Simulation summary

We ran r2SCAN+rVV10 on the ligand transfer F* + Hacac → acac* + HF, which hands acac to a top Al atom (originally bonded to 5 F) on non-crystalline AlF₃ (1.39 nm² cell) (remark: one site of one small amorphous model; the product has a lower form) and found that its length of the O–Al bond formed in the reaction, in the product geometry is 1.84 angstrom.